RhBi3 (Pnma, No. 62) was studied in r2SCAN+rVV10, where its unscreened Drude plasma frequency ħω_p equals 3.43 eV, its smallest eigenvalue of the unscreened plasma frequency tensor equals 2.80 eV, its lowest plasmon frequency equals 16.32 eV, its opaque-surface solar absorptance α_sol equals 41 %, its daylight transmittance of a 10 nm film equals 17 % and its spectral width of the indefinite-permittivity range equals 0.00 eV. Y4Cu3In (R-3m, No. 166) was studied in r2SCAN, where its spectral width of the indefinite-permittivity range equals 0.00 eV and its mean ε2 over 800–2500 nm (interband only, no Drude term) equals 27. Li3NbS4 (I-43m) was studied in r2SCAN, where its r2SCAN gap without SOC equals 1.73 eV. Fe2Co5Ni (I4/mmm, No. 139) was studied in r2SCAN, where its magnetic moment per atom equals 1.91 Bohr magnetons per atom. HfZrPd2Ag2In2 (P-4m2, No. 115) was studied in r2SCAN, where its principal EFG component V_zz at the Hf site equals 2.57 ×10²¹ V/m², its EFG asymmetry parameter η at the Hf site equals 0.00, its abs(C_Q) for Hf equals 209 MHz, its highest nuclear quadrupole resonance frequency of hafnium equals 44.9 MHz, its principal EFG component V_zz at the Zr site equals 0.10 ×10²¹ V/m² and its EFG asymmetry parameter η at the Zr site equals 0.00. Within r2SCAN, Ba5Ga5Si (P-6m2, No. 187) is found to have a principal EFG component V_zz at the Si site of -0.31 ×10²¹ V/m² and an EFG asymmetry parameter η at the Si site of 0.00. Within r2SCAN, La3Rh8Pd (R-3m) is found to have a bulk elastic modulus of 151 GPa. BaPd2GeSb (P4/nmm) was studied in r2SCAN, where its CIELAB lightness L* equals 80, its a* value equals -4, its b* equals 40 and its colour coordinate C* (CIELAB) equals 40. Ca2Ag5Zn4 (Fmmm, No. 69) was studied in r2SCAN, where its PDOS(E_F) of calcium 3d orbitals per eV per atom of Ca equals 0.49, its PDOS(E_F) of silver 4d orbitals per eV per atom of Ag equals 0.046 and its PDOS(E_F) of zinc 3d orbitals per eV per atom of Zn equals 0.005. Within r2SCAN, Ta2VRh (P4/mmm) is found to have an abs(C_Q) for V of 5.21 MHz, a highest nuclear quadrupole resonance frequency of vanadium of 1.12 MHz, a principal EFG component V_zz at the Rh site of -9.11 ×10²¹ V/m² and an EFG asymmetry parameter η at the Rh site of 0.00. Within r2SCAN, K3NaSn3Se8 (P4/nbm, No. 125) is found to have a r2SCAN gap without SOC of 1.88 eV. When K3NaSn3Se8 (tetragonal) is measured, the band gap is 2.2 eV. Within r2SCAN, Zr5Mn4Pd (P4/mmm, No. 123) is found to have a nearest-neighbour Zr–Mn distance of 2.91 Å and a nearest-neighbour Zr–Pd distance of 2.91 Å. HfTiC (P3m1, No. 156) was studied in r2SCAN, where its ε_2 at 3 eV excluding the intraband (Drude) term equals 14 and its ε_2 at 5 eV excluding the intraband (Drude) term equals 11. Within r2SCAN, La2CoZnC (P4/mmm) is found to have a lanthanum 5d occupation number per atom of 2.4, a lanthanum 5d band centre (filled states only, Fermi level at zero) of -2.02 eV, a lanthanum 4f occupation number per atom of 0.2, a lanthanum 4f band centre (filled states only, Fermi level at zero) of -1.59 eV, a cobalt 3d occupation number per atom of 7.6 and a cobalt 3d band centre (filled states only, Fermi level at zero) of -2.43 eV. Within r2SCAN, A-type yttrium sesquioxide (P-3m1, No. 164) is found to have an electron DOS effective mass of 1.3 m_e, a conduction-band effective DOS at 300 K of 3.8e+19 per cm³, a spacing of the two lowest CBs of 1.53 eV, a hole effective mass of 1.2 m_e, a density-of-states mass m_d* for holes of 1.2 m_e and a N_v at 300 K of 3.3e+19 per cm³. TaV5Ir2 (P-4m2, No. 115) was studied in r2SCAN, where its elastic modulus c11 equals 492 GPa, its elastic modulus c12 equals 140 GPa, its elastic modulus c13 equals 138 GPa, its elastic modulus c33 equals 474 GPa, its elastic modulus c44 equals 108 GPa and its elastic modulus c66 equals 110 GPa. CePaSe4 (P4/mmm, No. 123) was studied in r2SCAN+rVV10, where its magnetisation μ_0M equals 0.072 T and its spin polarization P at the Fermi energy equals 100 %. Within r2SCAN, PdNb4S8 (P63/mmc, No. 194) is found to have a ρλ figure of merit along the worst transport axis of 28.8 ×10⁻¹⁶ Ω m². Ni4RhPt (P4/mmm) was studied in r2SCAN, where its bulk elastic modulus equals 226 GPa. trititanium aluminide (Pmmn, No. 59) was studied in r2SCAN, where its Drude plasma frequency equals 2.25 eV, its root-mean-square Fermi velocity equals 2.02 ×10⁵ m/s, its product of electrical resistivity ρ and carrier mean free path λ equals 21.1 ×10⁻¹⁶ Ω m², its plasma frequency along the direction where it is lowest equals 1.79 eV, its max. plasma freq. equals 2.80 eV and its figure of merit ρλ along the optimal transport axis equals 14.7 ×10⁻¹⁶ Ω m². Within r2SCAN, NbPd6Sb (P4/mmm, No. 123) is found to have a real relative permittivity (n² − k²) at 633 nm of 0.98 and an ε_2 at 633 nm of 31. Ag3(NO3)2(SCN) (P-1, No. 2) was studied in r2SCAN, where its elastic modulus c11 equals 37.2 GPa, its elastic modulus c12 equals 28.4 GPa, its elastic modulus c13 equals 28.9 GPa, its elastic modulus c22 equals 40.9 GPa, its elastic modulus c23 equals 33.8 GPa and its elastic modulus c33 equals 62.2 GPa. Within r2SCAN, Li2PtAl2 (R-3m) is found to have a daylight transmittance of a 10 nm film of 50 %, a spectral width of the indefinite-permittivity range of 0.00 eV and a mean ε2 over 800–2500 nm (interband only, no Drude term) of 13. CaMgGe2O6 (C2/c) was studied in r2SCAN, where its bulk-to-shear modulus ratio equals 1.88, its longitudinal speed of sound equals 6.40 km s⁻¹, its transverse elastic wave velocity v_t equals 3.57 km s⁻¹, its Debye sound velocity v_D equals 3.97 km s⁻¹, its θ_Debye equals 513 K and its κ_L,min equals 1.4 W/m·K. L12 Zr3Al was studied in r2SCAN, where its DOS at the Fermi level equals 0.68 per eV per atom. Nb5Co4P4 (I4/m, No. 87) was studied in r2SCAN, where its avg. Bader charge (Nb) equals 1.02 e, its avg. Bader charge (Co) equals 0.01 e and its avg. Bader charge (P) equals -1.28 e. Within r2SCAN, PrPd2Al (Pnma) is found to have a DOS at the Fermi level of 0.48 per eV per atom. Within r2SCAN, Y6Ni2N (P21/c, No. 14) (remark: metallic, and in good metals electrons carry most of the heat) is found to have a bulk-to-shear modulus ratio of 2.41, a longitudinal speed of sound of 4.40 km s⁻¹, a transverse elastic wave velocity v_t of 2.28 km s⁻¹, a Debye sound velocity v_D of 2.55 km s⁻¹, a θ_Debye of 266 K and a κ_L,min of 0.61 W/m·K. Within r2SCAN, CaY4Pd15 (P4/mmm) is found to have an E_form of -0.81 eV per atom. Within r2SCAN, Li2ZnGe (P63/mmc, No. 194) is found to have a real relative permittivity (n² − k²) at 633 nm of 17 and an ε_2 at 633 nm of 5.9. LiBaAgS2 (Cmme, No. 67) was studied in HSE06, where its computed direct gap E_g^dir equals 2.42 eV and its computed band-gap energy (incl. SOC) equals 2.21 eV. Within r2SCAN, Ta3S5 (P1, No. 1) is found to have a mean Ta Bader volume of 13.0 Å³ and a mean S Bader volume of 21.2 Å³.